Calculated properties

Within DFT (PBEsol), PdNi12Ag3 [P4/mmm] is found to have a formation energy of 0.2 eV/atom.

Within PET-OMAD-S (machine-learned potential), ordered Sn0.5Ge0.5Te [R-3m] is found to have a formation energy of -0.2 eV/atom.

Within DFT (PBEsol), Sr2MgH6 [P-3m1] is found to have a formation energy of -0.5 eV/atom.

Within SevenNet-l3i5 (machine-learned potential), Mo6C5 [C2/m] is found to have a formation energy of 0.0 eV/atom.